Calculated properties

[r2SCAN+rVV10] Sb2Se in C2/m: colour CIELAB (L*) = 80, colour CIELAB (a*) = -2, colour CIELAB (b*) = -4, colour CIELAB (C*) = 4
[r²SCAN] Al4Ag3 in R3m: colour CIELAB (L*) = 92, colour CIELAB (a*) = -1, colour CIELAB (b*) = -1, colour CIELAB (C*) = 1
[r²SCAN] Zn4PtRh2 in I4/mmm: colour CIELAB (L*) = 83, colour CIELAB (a*) = -2, colour CIELAB (b*) = 4, colour CIELAB (C*) = 4
[r²SCAN] Au4Er in I4/m: colour CIELAB (L*) = 82, colour CIELAB (a*) = -2, colour CIELAB (b*) = 3, colour CIELAB (C*) = 4